non-crystalline InGaZnO4 formed by cooling at 270 kelvin per picosecond, O atom (neighbours Ga at 1.80 Å (which has 4 O), Ga at 1.91 Å (5 O), In at 2.18 Å (5 O); 1.93 Å from the defect) at an O vacancy (charge +2; the missing O was bonded to 1 In, 2 Ga and 1 Zn; nearest metals Ga at 2.1 Å, In at 2.2 Å, Ga at 2.3 Å, Zn at 2.4 Å and Ga at 3.6 Å)
functional: r2SCAN meta-GGA
remark: not checked against measurements; a learned potential made the glass; without the cell's charged background, about 0.2 eV higher per unit of positive charge; with the core hole its sign may differ
initial-state O 1s binding-energy shift (relative to its element's mean in the defect-free film): 0.86 eV
initial-state O 1s binding-energy shift (relative to the same atom without the defect): 0.96 eV